Computed values

compound; space group; system; theory; remark; Q at fixed vacancy concentration [eV]
Ti5Si3; P6_3/mcm, no. 193; Ni diffusion by exchange with a vacancy, on Ti's site, paired with a vacancy of Ti; PBEsol on r2SCAN geometries; "the same calculation in r2SCAN missed its lab check; a lower electronic state may exist"; 2.41
TaC; Fm-3m, no. 225; Mn diffusion by exchange with a vacancy, on C's site, paired with a vacancy of C; r2SCAN; this method missed its lab check; 1.99
Ti2N; P42/mnm; Ni migration by the vacancy mechanism, on Ti's site, paired with a vacancy of Ti; optB86b-vdW on r2SCAN geometries; the same calculation in r2SCAN missed its lab check; 1.74
CuAl2; I4/mcm, no. 140; In diffusion by exchange with a vacancy, on Al's site, paired with a vacancy of Al; PBEsol on r2SCAN geometries; the same calculation in r2SCAN missed its lab check; 0.51
ZrN; Fm-3m, no. 225; Li diffusion by exchange with a vacancy, on Zr's site, paired with a vacancy of Zr; PBEsol on r2SCAN geometries; the same calculation in r2SCAN missed its lab check; 3.49
WC; P-6m2, no. 187; Cu diffusion by exchange with a vacancy, on C's site, paired with a vacancy of C; optB86b-vdW on r2SCAN geometries; the same calculation in r2SCAN missed its lab check; 2.22
TiAl3; I4/mmm, no. 139; Si diffusion by exchange with a vacancy, on Al's site, paired with a vacancy of Al; r2SCAN; "this method missed its lab check; an upper bound"; 1.01
MoN; Pnma, no. 62; Ag diffusion by exchange with a vacancy, on Mo's site, paired with a vacancy of Mo, axes b < c < a; r2SCAN; "this method missed its lab check; the perfect host can distort, which makes this less sure; a structure wasn't relaxed in its final electronic state"; 2.28
HfN; Fm-3m; Co migration by the vacancy mechanism, on Hf's site, paired with a vacancy of Hf; optB86b-vdW on r2SCAN geometries; the same calculation in r2SCAN missed its lab check; 3.01
NbN; P-6m2, no. 187; W diffusion by exchange with a vacancy, on Nb's site, paired with a vacancy of Nb; RPBE on r2SCAN geometries; the same calculation in r2SCAN missed its lab check; 3.00
Nb2N; P-31m, no. 162; Mo diffusion by exchange with a vacancy, on Nb's site, paired with a vacancy of Nb; optB86b-vdW on r2SCAN geometries; "the same calculation in r2SCAN missed its lab check; a lower path may be missing"; 3.04
TiN; Fm-3m, no. 225; Cu diffusion by exchange with a vacancy, on Ti's site, paired with a vacancy of Ti; optB86b-vdW on r2SCAN geometries; the same calculation in r2SCAN missed its lab check; 2.96
Al3Sc; Pm-3m, no. 221; Na diffusion by exchange with a vacancy, on Al's site, paired with a vacancy of Al; RPBE on r2SCAN geometries; the same calculation in r2SCAN missed its lab check; 0.93
WSi2; I4/mmm, no. 139; Cu diffusion by exchange with a vacancy, on W's site, paired with a vacancy of W; RPBE on r2SCAN geometries; "the same calculation in r2SCAN missed its lab check; may not be converged with the cell's size; an upper bound"; 6.21
W2C; P-31m, no. 162; Al diffusion by exchange with a vacancy, on W's site, paired with a vacancy of W; optB86b-vdW on r2SCAN geometries; the same calculation in r2SCAN missed its lab check; 2.58
Ta2N; P-31m, no. 162; Au diffusion by exchange with a vacancy, on Ta's site, paired with a vacancy of Ta; PBEsol on r2SCAN geometries; the same calculation in r2SCAN missed its lab check; 3.42
TiTaN2; I4_1/amd, no. 141; N-vacancy-assisted migration of N-site Cu, an ordered alloy; PBEsol on r2SCAN geometries; the same calculation in r2SCAN missed its lab check; 1.95
Ti2CN; I41/amd; W migration by the vacancy mechanism, an ordered alloy, on Ti's site, paired with a vacancy of Ti; optB86b-vdW on r2SCAN geometries; the same calculation in r2SCAN missed its lab check; 4.36
NiSi; Pnma; Co migration by the vacancy mechanism, on Ni's site, paired with a vacancy of Ni, axes b < a < c; r2SCAN; this method missed its lab check; 2.65
NiAl; Pm-3m, no. 221; Au diffusion by exchange with a vacancy, on Al's site, paired with a vacancy of Al; optB86b-vdW on r2SCAN geometries; the same calculation in r2SCAN missed its lab check; 2.10
TiAlN2; I41/amd; Co migration by the vacancy mechanism, an ordered alloy, on N's site, paired with a vacancy of N; PBEsol on r2SCAN geometries; "the same calculation in r2SCAN missed its lab check; a lower path may be missing"; 2.37
V2N; P-31m; Co migration by the vacancy mechanism, on V's site, paired with a vacancy of V; r2SCAN; "this method missed its lab check; a lower path may be missing"; 2.19
TaSi2; P6222; Ge migration by the vacancy mechanism, on Si's site, paired with a vacancy of Si; RPBE on r2SCAN geometries; the same calculation in r2SCAN missed its lab check; 0.67
NbB2; P6/mmm, no. 191; Cu diffusion by exchange with a vacancy, on Nb's site, paired with a vacancy of Nb; PBEsol on r2SCAN geometries; the same calculation in r2SCAN missed its lab check; 5.26
ZrB2; P6/mmm, no. 191; Mo diffusion by exchange with a vacancy, on Zr's site, paired with a vacancy of Zr; optB86b-vdW on r2SCAN geometries; "the same calculation in r2SCAN missed its lab check; may not be converged with the cell's size"; 5.82
TiC; Fm-3m, no. 225; Si diffusion by exchange with a vacancy, on C's site, paired with a vacancy of C; optB86b-vdW on r2SCAN geometries; the same calculation in r2SCAN missed its lab check; 2.16
RuTi; Pm-3m; Al migration by the vacancy mechanism, on Ti's site, paired with a vacancy of Ti; PBEsol on r2SCAN geometries; "the same calculation in r2SCAN missed its lab check; an upper bound"; 2.92
HfC; Fm-3m, no. 225; Cu diffusion by exchange with a vacancy, on Hf's site, paired with a vacancy of Hf; r2SCAN; "this method missed its lab check; a lower path may be missing"; 2.07
CoSi2; Fm-3m, no. 225; W diffusion by exchange with a vacancy, on Co's site, paired with a vacancy of Co; PBEsol on r2SCAN geometries; "the same calculation in r2SCAN missed its lab check; an upper bound; a lower path may be missing"; 1.49
NbC; Fm-3m, no. 225; Co diffusion by exchange with a vacancy, on Nb's site, paired with a vacancy of Nb; optB86b-vdW on r2SCAN geometries; "the same calculation in r2SCAN missed its lab check; a lower path may be missing"; 3.75
TaN; P-6m2, no. 187; Ag diffusion by exchange with a vacancy, on N's site, paired with a vacancy of N; optB86b-vdW on r2SCAN geometries; "the same calculation in r2SCAN missed its lab check; may not be converged with the cell's size; an upper bound"; 2.56
Ta2C; P-3m1, no. 164; Al diffusion by exchange with a vacancy, on Ta's site, paired with a vacancy of Ta; r2SCAN; this method missed its lab check; 2.90